[r2SCAN+U] BaSrFe4O8 (space group P-31m): gap slope with pressure = 1.1 meV/GPa, calculated gap slope with log volume = -0.10 eV, calculated least direct gap slope with log volume = -0.07 eV, log moment slope with log volume = 0.11, hydrostatic bulk modulus = 94.7 GPa
[DFT (r2SCAN)] Sr2AlIrO6 (strontium aluminum iridium oxide) (space group Fm-3m): states at the Fermi level per eV per atom of its element (Sr 4d) = 0.044, states at the Fermi level per eV per atom of its element (Al 3p) = 0.014, states at the Fermi level per eV per atom of its element (Ir 5d) = 1.41, states at the Fermi level per eV per atom of its element (O 2p) = 0.20
[r2SCAN+rVV10] C10H14B2Cl4N2O4Pt (space group P-1): mean Bader charge (N) = -1.36 e, mean Bader charge (H) = 0.33 e, mean Bader charge (Pt) = 0.53 e, mean Bader charge (B) = 2.31 e, mean Bader charge (C) = 0.08 e, mean Bader charge (O) = -1.43 e
[DFT (r2SCAN)] intermetallic Nb2RhPt6 (space group C2/m): interband ε2 (3 eV) = 28, interband ε2 (5 eV) = 8.7
[DFT (r2SCAN)] Mn2PdCuSb2 (manganese palladium copper antimonide) (space group R3m): log moment slope with log volume = 0.20, hydrostatic bulk modulus = 93.6 GPa
[DFT (r2SCAN)] intermetallic SrCa2Pd6Pt3 (space group R-3m): absorption of a small sphere in water (400 to 700 nm) = 18 μm²/μm³, absorption of a small sphere in water (700 to 1350 nm) = 4.8 μm²/μm³
[DFT (r2SCAN)] Cs2SeF6 (space group P-3m1): electron density of states mass = 2.0 m_e, effective density of conduction states at 300 K = 7e+19 per cm³, distance to the next conduction band = 0.57 eV, hole mass = 15 m_e, hole density of states mass = 23 m_e, effective density of valence states at 300 K = 2.8e+21 per cm³
[DFT (r2SCAN)] Y4ScS7 (space group Cm): reflectance (450 nm) = 21 %, reflectance (550 nm) = 17 %, reflectance (633 nm) = 14 %, reflectance (650 nm) = 14 %